{"formula": "BaCu₂Sb₂", "sg": "P4/nmm, No. 129", "case": "structure optimized with r2SCAN", "xc": "HSE06", "mean Fermi velocity [×10⁵ m/s]": 9.87}
{"formula": "layer-ordered wurtzite AlN with Sc on 25% of cation sites, all in every second (0001) cation layer", "case": "Al₃₆Sc₁₂N₄₈ supercell, zero stress, monodomain", "xc": "r2SCAN", "piezoelectric constant d33 [pm/V]": 10.3, "piezoelectric constant d31 [pm/V]": -4.0, "piezoelectric constant d15 [pm/V]": -3.0, "piezoelectric constant d33,f of a clamped film (along c) [pm/V]": 6.62}
{"formula": "the gas-phase dissociative electron attachment e⁻ + SiMe(OH)3 → SiMe(OH)2⁻ + OH", "xc": "B2GP-PLYP-D3(BJ)//ωB97X-D3(BJ)", "remark": "not checked against measurements", "thermochemical threshold energy at 0 K [eV]": 4.79}
{"formula": "amorphous HfO2 with 6.7 OH per nm²", "case": "inhibitor layer of ethanethiol (bound by EtSH + OH* → C2H5S* + H2O), 1.19 nm² cell", "xc": "HSE06-D3(BJ)//r2SCAN+rVV10", "remark": "r2SCAN+rVV10 missed its lab check on layers' densities and losses; one patch of a glass that a learned potential made", "saturation coverage (until sites run out or further molecules gain over 0.5 eV less than the first) [molecules per nm²]": 3.3}
{"formula": "reaction Al(Me-amd)(CH3)* → Al(CH3)* + Me-amd* on Cu(111)", "case": "Me-amd: N,N'-dimethylacetamidinate", "xc": "RPBE//rev-vdW-DF2", "remark": "this method puts whole depositions too far uphill", "reaction energy (each species adsorbed separately) [eV]": 1.05}
{"formula": "gas-phase dissociative electron attachment e⁻ + HfPh(OMe)3 → HfPh(OMe)2 + OCH3⁻", "xc": "PBE0-D3(BJ)//ωB97X-D3(BJ)", "remark": "not checked against measurements", "thermochemical threshold energy at 0 K [eV]": 3.77}
{"formula": "gaseous (CH3)2NCH2CH2CH", "xc": "ωB97M-V//ωB97X-D3(BJ)", "remark": "not checked against measurements; a ground state's spin is unsure", "adiabatic electron affinity [eV]": 0.66}
{"formula": "BaHg", "sg": "Pm-3m", "xc": "r2SCAN + Boltzmann transport with electron-phonon scattering", "remark": "this method missed its lab check on Hall coefficients for a constant mean free path", "ordinary weak-field Hall coefficient at 295 K (negative if electron-like) [×10⁻¹⁰ m³/C]": 0.235, "phonon-limited Hall mobility at 295 K [cm²/(V s)]": 1.0}
{"formula": "the reaction Al(iPr-amd)Cl2* → AlCl2* + iPr-amd* on Al/Ni-terminated NiAl(110)", "case": "iPr-amd: N,N'-diisopropylacetamidinate", "xc": "rev-vdW-DF2", "Al-N distance in the transition state (breaking bond) [Å]": 2.90, "magnitude of the transition state's imaginary frequency (rigid slab) [cm-1]": 77, "net Bader charge on the adsorbate in the transition state [e]": -0.54, "zero-point correction to the forward barrier [eV]": -0.05}
{"formula": "a-SiO₂ slab with 4.1 surface OH per nm²", "case": "W(CO)6 adsorbed on a full inhibitor layer of (dimethylamino)trimethylsilane (bound by SiMe3(NMe2) + H* → SiC3H9* + C2H7N; 2.8 per nm²), surface cell area 1.45 nm², p = 10 Pa", "xc": "transition-state theory on optB88-vdW//r2SCAN+rVV10", "remark": "not checked against measurements; one patch of a glass that a learned potential made; the slab has a lower form; with estimated vibrations", "log10 of the equilibrium fractional coverage by the intact molecule, ignoring reactions (250 °C)": -6.4}
{"formula": "Ge(001)-(2×1):H surface, apart from the reacting sites", "case": "reaction SiH2Cl2(g) → SiHCl2* + H* (dissociative adsorption) at the two atoms of one dimer (bare Ge and bare Ge), 2.56 nm² supercell", "xc": "r2SCAN+rVV10", "remark": "not checked against measurements", "adsorption energy before reaction (negative if bound) [eV]": -0.41, "reaction energy (from the separated reactants to the product) [eV]": -1.81}
{"formula": "two-atom system of uncharged Na and Ir in free space", "case": "lowest electronic state found, head-on collision, vs. center-of-mass energy", "xc": "scalar-relativistic r2SCAN", "remark": "not checked against measurements", "distance of closest approach (at 300 eV) [Å]": 0.757, "distance of closest approach (at 1000 eV) [Å]": 0.535, "distance of closest approach (at 3000 eV) [Å]": 0.3684}
{"formula": "the intermediate in the aqueous oxidation of the Si-Si bond of SiF-Si across the dimer of a nine-atom cage cut from Si(100) and capped with H (a cluster model of silicon) by peracetic acid", "case": "3 further explicit waters, etchant at 1 mol/L, multistep oxidation; at this point: adduct", "xc": "ωB97M-V/SMD//B3LYP-D4", "Si-Si Wiberg bond order (bond to the leaving group)": 0.92, "intrinsic atomic orbital charge on the central Si [e]": 0.72, "intrinsic atomic orbital charge on the leaving Si [e]": -0.01, "Si-O Wiberg bond order (new bond)": 0.33}
{"formula": "Si impurity replacing Hf at the 180° DW on (010) in the polar o-phase (Pca2_1) of HfO₂", "case": "with the tetragonal pattern reversed and the polar layers in register, which is locally Pbca, at +1% biaxial strain across the polar axis, charge 0, defect at (0, 0, 0) of the non-polar parent's cell, one defect per 53 Å² of wall", "xc": "r2SCAN on r2SCAN+rVV10 geometries", "remark": "not checked against measurements", "binding energy to the wall (positive if they attract) [eV]": -0.005, "size of its energy difference between the two domains [eV]": 0.000}
{"formula": "F_i in a-Ga-Zn-O (Ga:Zn = 1:1)", "case": "fluoride site at q = -1, F–Zn bond lengths 2.03 and 2.05 Å, Fermi level at the CBM, referenced to ½F₂", "xc": "DD-PBE0", "remark": "a learned potential made the glass; not checked against measurements; one site in one model", "formation energy (charge -1) [eV]": -4.20}
{"formula": "gaseous AlMe2(GeH3)⁻", "case": "doublet, anion of: (germyl)dimethylaluminium", "xc": "ωB97X-D3(BJ)", "Al-C distance (center to ligand) [Å]": 2.010, "Al-Ge distance [Å]": 2.517, "C-Al-C angle [degrees]": 111, "C-Al-Ge angle [degrees]": 108}
{"formula": "titanium trialuminide(103) slab", "sg": "I4/mmm, No. 139", "case": "outer planes as cut: Al/Al/Al/Ti at depths of 0.0/0.6/1.1/1.7 Å, axes: 3.8 × 3.8 × 8.6 Å", "xc": "r2SCAN+rVV10//rev-vdW-DF2", "remark": "not checked against measurements", "work function [eV]": 3.9}
{"formula": "2H-WS2", "sg": "P63/mmc", "case": "N on S's site, 2H polytype, at the measured lattice, charge -1, atom: S with 3 W at 2.41 to 2.42 Å and 1 N at 2.76 Å, 2.8 Å from the defect", "xc": "PBEsol ΔSCF on r2SCAN geometries", "remark": "such values missed their lab check, which had only other elements", "core-level S 2p binding-energy shift (relative to the perfect crystal) [eV]": -0.61}
{"formula": "gas-phase reaction Rh(EtCp)(chd) → Rh(cyclo[CH2CHCHCHCHCH]) + cyclo[C(CH2CH3)CHCH2CHCH]", "case": "chd: 1,3-cyclohexadiene", "xc": "CCSD(T)//PBE0-D3(BJ)", "remark": "the same calculation in ωB97M-V missed its lab check on main-group barriers; the saddle lies below the separated products; a bond opens before this saddle, over an unknown barrier", "activation enthalpy at 298 K (one step) [kJ/mol]": 301.1}
{"formula": "ordered Hf₀.₅Zr₀.₅O₂", "sg": "P1̄, No. 2", "case": "Hf-site W, ordered phase of the alloy", "xc": "G₀W₀@r2SCAN + r2SCAN relaxation energies", "remark": "spin-orbit coupling matters here, and is left out; less sure for a partly filled d or f shell; the host's gap may be too narrow; not converged with the cell's size; not checked against measurements", "transition level above valence band (+2/+1) [eV]": 2.90}
{"formula": "a-InGaZnO₄ obtained at a quenching rate of 3 K ps⁻¹", "case": "O atom (bonded to 1 In and 2 Ga; 2.92 Å from the defect) at an O vacancy holding two H (charge +2; as one H on metal and a hydroxyl; the missing O was bonded to 1 In, 1 Ga and 1 Zn; nearest metals In at 2.0 Å, Ga at 2.0 Å, Zn at 2.5 Å, Zn at 2.9 Å and Ga at 2.9 Å)", "xc": "r2SCAN", "remark": "not checked against measurements; a learned potential made the glass; without the cell's charged background, about 0.2 eV higher per unit of positive charge; with the core hole its sign may differ", "initial-state O 1s binding-energy shift (relative to its element's mean in the defect-free film) [eV]": 0.37, "initial-state O 1s binding-energy shift (relative to the same atom without the defect) [eV]": 0.12}
{"formula": "cobalt disilicide", "sg": "Fm3̄m, No. 225", "case": "Si-site Pt", "xc": "r2SCAN", "Bader charge of Pt [e]": -0.69, "magnetic moment of Pt [μB]": 0.0, "relaxation volume [Å³]": 5.5, "shortest Pt-Co distance [Å]": 2.36, "shortest Pt-Si distance [Å]": 2.70}
{"formula": "Pca2_1 ZrO₂ (111) slab in vacuum (2 cation layers)", "case": "polar axis ∥ c, H₂O adsorbed on both sides (4 per side per 46 Å² cell), the positive side losing 1 H⁺ per cell to the negative side", "xc": "r2SCAN on r2SCAN+rVV10 geometries", "remark": "not checked against measurements; some molecules are loosely bound and turn easily; sensitive to the arrangement of H", "vacuum level at the polarization's positive face minus that at its negative face [eV]": 0.64}
{"formula": "first intermediate in the aqueous cleavage of the B-O bond of B(OH)2-OSi(OH)3 (a cluster model of borosilicate glass) by two HF", "case": "3 further explicit waters, etchant at 1 mol/L, its parts already together, associative path; at this point: adduct", "xc": "B3LYP-D4/C-PCM", "B-O distance (bond to the leaving group) [Å]": 1.438, "B-F distance (new bond) [Å]": 1.436, "angle between the new bond and the bond to the leaving group [degrees]": 112}